Calculations on the gas-phase reaction AlBr2I → AlBr2 + I with RPBE//PBE0-D3(BJ) (remark: not checked against measurements) yield a ΔH_rxn at 298 K of 285.4 kJ/mol. With TASK, we obtain for Al5W [P6322] (remark: not checked against measurements) a combined area of the spin-up and spin-down Fermi surfaces of 12.0 Å⁻², an average carrier speed at the Fermi level of 8.84 ×10⁵ m/s and a Fermi-level DOS per atom of 0.133 states/(eV atom). With ωB97M-V/SMD//B3LYP-D4 with no outer waters and a literature proton hydration energy, we obtain for the acid–base equilibrium [Ru(NH₂OH)(H₂O)₅]³⁺ ⇌ H⁺ + [Ru(NH₂OH)(OH)(H₂O)₄]²⁺ in aqueous medium (ligand, in any protonation state: hydroxylamine) (remark: this method missed its lab check; the method's mean absolute error on like measurements is 4.1 log units) a pKa (25 °C) of -6.4 and a standard Gibbs free energy of reaction at 25 °C of -36.6 kJ/mol. With RPBE//rev-vdW-DF2, we obtain for the reaction AlH(N(CH3)2)* → Al(N(CH3)2)* + H* on Al-terminated θ-CuAl2(001) an Ea from the adsorbed reactant of 0.90 eV. Calculations on H₂* → 2 H* on Cl-precovered Rh(111) (7.0 Cl/nm²) (1.01 nm² surface supercell) with harmonic transition-state theory on rev-vdW-DF2 (remark: this method missed its lab check on clean surfaces' barriers) yield a log₁₀ of the forward rate constant kf (s⁻¹) at 200 °C of 8.9, a log₁₀ of the forward rate constant kf (s⁻¹) at 300 °C of 9.1, a log₁₀ of the forward rate constant kf (s⁻¹) at 400 °C of 9.3, a log10 of the backward rate constant in site⁻¹ s⁻¹ at 300 °C and unit coverages of 8.5 and a log₁₀ of the reaction probability per gas-surface collision at 300 °C, without blocking by the layer of -2.8. Calculations on bismuth cluster (n = 2) on a bare monoclinic-phase HfO₂(1̄11) substrate (most stable configuration found, no reaction with the surface) with HSE06+D3(BJ)//r²SCAN+rVV10 (remark: the same calculation in r2SCAN+rVV10 missed its lab check) yield a cluster binding energy per atom vs. separated adatoms on the surface (positive = bound) of 0.86 eV, an energy to remove one atom from the cluster as an isolated adatom of 1.71 eV and an average binding energy per atom of the supported cluster, free-atom reference (positive = bound) of 2.03 eV. With PBE0-D3(BJ), we obtain for gaseous Ni(EtCp)2 a dipole moment of 0.51 D, an E_HOMO of -5.02 eV, a computed H-L gap of 4.19 eV, a ZPE of 735.7 kJ/mol, an entropy at 298 K and standard pressure of 525 J/(mol K) and a harmonic vibrational frequency of the most intense IR band of 3127 cm^-1. Calculations on acetic acid adsorbed on amorphous SiO2 with 4.1 Si-CH3 per nm² (molecular adsorption, coverage 0.69 nm⁻²) with RPA+rSE@PBEsol//r²SCAN+rVV10 (remark: not checked against measurements; one small patch, and a learned potential made the glass; at best metastable, as a reacted form is lower in r2SCAN+rVV10) yield an adsorption energy, defined as E(adsorbate/surface) − E(surface) − E(free adsorbate) of -0.56 eV. Calculations on W on Zr's site in ZrO2 [Pca21] with hybrid DFT (HSE06) (remark: spin-orbit coupling matters here, and is left out; less sure for a partly filled d or f shell; the host's gap may be too narrow) yield an E(-/3-) - E_VBM of 4.95 eV and an E_CBM - E(-/3-) of 0.58 eV. With DFT (r2SCAN), we obtain for a Zn atom (neighbours O at 1.90, 1.92 and 1.93 Å; nearest metal Zn at 2.94 Å; 2.36 Å from the defect) at an O vacancy (charge +1; the missing O was bonded to 4 Zn; nearest metals Zn at 1.8 Å, Zn at 2.4 Å, Zn at 2.5 Å, Zn at 2.5 Å and Ga at 3.2 Å) in amorphous oxide of Ga and Zn in the atomic ratio 1:2 (remark: a learned potential made the glass; this form is never the stable one in HSE06) a l = 0 component of the spin population in the atom's PAW augmentation sphere of 0.007 electrons, a p-projected spin density integrated over the atomic PAW sphere of 0.016 electrons and an on-site d spin population (PAW sphere) of 0.015 electrons. With r²SCAN+rVV10//rev-vdW-DF2, we obtain for the reaction Mo(Cp)* → Mo(cyclo[CCHCHCHCH])* + H* on Mo(321) (remark: this method puts whole depositions too far uphill) a ΔE_rxn (species adsorbed separately) of -0.58 eV. Calculations on the CHCC* fragmentation step giving CH* + C2* on a CoSi₂(110) slab with an Co/Si mixed termination with optB88-vdW//rev-vdW-DF2 (remark: not checked against measurements) yield a ΔE_rxn (species adsorbed separately) of 0.46 eV. Calculations on the ligand transfer O* + SF4 → O-SF3* + F*, which hands F to a top Zn atom (originally bonded to 3 O) on adsorbate-free wurtzite ZnO(101̄0) (surface unit cell of 1.34 nm²) with transition-state theory on rev-vdW-DF2//r²SCAN+rVV10 (remark: not checked against measurements) yield a log10 of the rate coefficient in s⁻¹ for crossing the activation barrier from the adsorbed state, 150 °C of 11.6, a log10 of the rate coefficient in s⁻¹ for crossing the activation barrier from the adsorbed state, 250 °C of 11.8 and a log10 of the rate coefficient in s⁻¹ for crossing the activation barrier from the adsorbed state, 350 °C of 11.9. With HISS, we obtain for interstitial hydrogen near the interface between amorphous HfO₂ and the underlying amorphous In₃GaZn₂O₈ (0.6 Å deep in the amorphous HfO₂ measured from interface #1, number of bonds: 1 to O for charge +1 e, 2 to Hf and 1 to Zn for charge -1 e) (remark: one site in one model; one charge is only metastable; the same calculation in HSE06 missed its lab check) a +1/0 trap level above the valence band edge of amorphous In₃GaZn₂O₈ of 5.48 eV and a +1/-1 trap level above the valence band edge of amorphous In₃GaZn₂O₈ of 3.69 eV. With ωB97M-V//ωB97X-D3(BJ), we obtain for the ionizing collision of an electron with a free CHF₂CF₂ molecule producing C₂HF₃ + F⁺ + 2e (parent molecule: 1,1,2,2-tetrafluoroethyl radical) (remark: not checked against measurements) a thermodynamic energy threshold E_thr at 0 K of 19.96 eV. Calculations on the gas-phase ion-pair dissociation e⁻ + TiHF → TiH⁺ + F⁻ + e⁻ with CCSD(T)//ωB97X-D3(BJ) (remark: not checked against measurements) yield a thermodynamic energy threshold E_thr at 0 K of 9.71 eV. Calculations on the reaction Al* + F* + SiCl4(g) → AlCl* + SiFCl3(g) at a top Al atom (originally bonded to 3 O and 3 F) on α-Al₂O₃(0001) slab with a fluorinated surface holding 15.3 F per nm² (surface unit cell of 1.37 nm²) with r²SCAN+rVV10 (remark: not checked against measurements) yield an energy of reaction for ligand uptake of 0.61 eV. Calculations on the reaction [C2H6N]* + HfCp2Cl2 → Cl* + [C2H6N]Hf(C5H5)2Cl (HfCp2Cl2 = dichlorobis(cyclopentadienyl)hafnium) at a full inhibitor layer of bis(dimethylamino)dimethylsilane (bound by SiMe2(NMe2)2 → SiC4H12N* + C2H6N*; 1.3 per nm²) on clean tungsten (110) surface (1.48 nm² surface unit cell) with optB88-vdW//r²SCAN+rVV10 (remark: not checked against measurements; from a constrained structure, not a true saddle) yield a transition-state level, with the zero of energy at the separated reactants of 1.18 eV and a ΔE‡ (from the adsorbed state) of 1.71 eV. With r²SCAN ΔSCF on r²SCAN+rVV10 geometries, we obtain for a C atom (in C2H6Al; bonded to 3 H and Al; one of 2 alike) of reacted AlMe3 (split into C2H6AlCl (with Cl from the slab, with no bond to the surface) and CH3 (on Si)) on Cl-terminated Si(100)-(2×1) (one Cl per dimer atom) (surface coverage 0.85 nm⁻²) (remark: its lab check passed, but had no case like this; other products may be lower) an EB(C 1s) (adsorbate-free surface E_vac = 0, calibrated to one experimental line) of 288.84 eV. Calculations on SiFI* dissociation into SiF* and I* on the Si-terminated C49-TiSi₂(021) surface (a < c < b) with harmonic transition-state theory on rev-vdW-DF2 (remark: this method missed its lab check on barriers; the saddle has no imaginary mode on a rigid slab; the surface itself rearranges; the barrier may be too low, as DFT didn't follow the whole path) yield a log₁₀ of the forward rate constant kf (s⁻¹) at 200 °C of 11.9, a log₁₀ of the forward rate constant kf (s⁻¹) at 300 °C of 12.0, a log₁₀ of the forward rate constant kf (s⁻¹) at 400 °C of 12.1 and a log10 of the backward rate constant in site⁻¹ s⁻¹ at 300 °C and unit coverages of 5.3. With B2GP-PLYP-D3(BJ)//ωB97X-D3(BJ), we obtain for dissociative electron ionisation of an isolated Pt(CO)₃(PH₃) molecule into Pt(CO)₃⁺, neutral PH₃ and 2 outgoing electrons (remark: not checked against measurements) a thermodynamic energy threshold E_thr at 0 K of 9.49 eV. With r²SCAN with HSE06 band edges, we obtain for substitutional molybdenum on the aluminum site in rhombohedral AlF₃ a lowest thermodynamically stable charge state of -1 e. Calculations on the gas-phase dissociative ionization e⁻ + Li(allyl) → Li⁺ + allyl + 2 e⁻ with B2GP-PLYP-D3(BJ)//ωB97X-D3(BJ) (remark: not checked against measurements) yield a thermodynamic energy threshold E_thr at 0 K of 7.58 eV. With optB88-vdW//rev-vdW-DF2, we obtain for the reaction Al(CH3)(Cp)* → Al(CH3)* + (Cp)* on Al/Rh-terminated RhAl(110) (remark: this method puts whole depositions too far uphill) a ΔE_rxn (species adsorbed separately) of -0.05 eV. With HSE06 (relaxed in HSE06), we obtain for one added water molecule (whole or as two hydroxyls) in amorphous In-Ga oxide (In:Ga = 1:2) (sites beside voids, averaged) (remark: a learned potential made the glass; not checked against measurements, and a related check on crystals missed) a ΔE(molecule → 2 OH) of -0.80 eV. Calculations on cation–anion codoped Pca2₁ ZrO₂ (Nb on 12.5% of cation sites, N on 6.25% of anion sites) (zero stress, single Zr₂₈Nb₄O₆₀N₄ SQS, homogeneous polarization switching via the tetragonal phase) with DFT (PBEsol) (remark: the same calculation in r2SCAN+rVV10 missed its lab check; the tetragonal structure is distorted; real films switch at far lower fields) yield an ideal coercive field from the steepest point of the switching energy profile, forward of 10.0 MV/cm and an Ec (intrinsic, max. path slope, backward) of 11.4 MV/cm. With DFT (r2SCAN), we obtain for a Zn atom (bonded to 5 O at 1.94 to 2.35 Å) in In-Ga-Zn oxide (amorphous, 1:2:1 metal atomic ratio) (non-defective cell, melt-quench realization 3) (remark: such values missed their lab check; a learned potential made the glass) a ⁶⁷Zn NMR quadrupolar coupling parameter C_Q of -18.0 MHz and a quadrupole asymmetry parameter η of 0.49. Calculations on the surface step WO₂Cl₂* + Si* ⟶ WO₂Cl* + SiCl* on tetragonal WSi₂(112) terminated by Si with rev-vdW-DF2 (remark: this method puts whole depositions too far uphill) yield a ΔE_rxn (species adsorbed separately) of -0.27 eV. Calculations on the reaction IrCp(CO)2* → Ir(cyclo[CCHCHCHCH])(CO)2* + H* on Ir(211) with harmonic transition-state theory on rev-vdW-DF2 (remark: this method missed its lab check on barriers; it probably has a faster way to split) yield a log10 of the backward rate constant in site⁻¹ s⁻¹ at 300 °C and unit coverages of 0.5 and a base-10 logarithm of the reactive sticking coefficient at 300 °C of 0.0. Calculations on Pca2₁ ZrO₂ with 6.25% Ce on the cation sites (coherent with the (001) plane of the polar phase at -2% biaxial strain, in its own most stable orientation, one SQS supercell (Zr₃₀Ce₂O₆₄)) with HSE06 on r²SCAN+rVV10 geometries (remark: not checked against measurements) yield a highest occupied state relative to that of the polar Pca2_1 film (anion alignment) of -0.04 eV and a conduction-band offset relative to the polar Pca21 film (anion-aligned) of -0.13 eV. With r²SCAN+rVV10 with PBEsol's Born charges and ε∞, we obtain for rutile TiO2 with 2 Al for Ti and 1 O vacancy in 8 formula units (lowest arrangement found, (100) film at -1% biaxial strain, space group P1, the ideal rutile cell's axes, single domain at 0 K and fixed strain) (remark: this method missed its lab check; undoped rutile TiO2 comes out much too soft) an orientationally averaged static dielectric constant of 39.7, an out-of-plane static dielectric constant of 30.4, an εa(0) of 30.5, a static dielectric tensor component εbb of 28.9 and a c-axis static κ of 59.6. Calculations on an O atom (neighbours Ga at 1.94 Å (which has 5 O), Zn at 1.96 Å (4 O), In at 2.21 Å (6 O), In at 2.25 Å (5 O); 2.45 Å from the defect) at an O vacancy (charge 0; the missing O was bonded to 3 In and 1 Zn; nearest metals In at 1.9 Å, In at 2.2 Å, Zn at 2.3 Å, In at 2.3 Å and Zn at 3.2 Å) in amorphous In-Ga-Zn oxide (In:Ga:Zn = 4:2:3) with HSE06 on r²SCAN geometries (remark: such values missed their lab check; a learned potential made the glass; it may ionize in a larger cell; the sign means little, as η is near 1) yield a ¹⁷O quadrupolar coupling constant C_Q of 2.68 MHz and a quadrupole asymmetry parameter η of 0.84.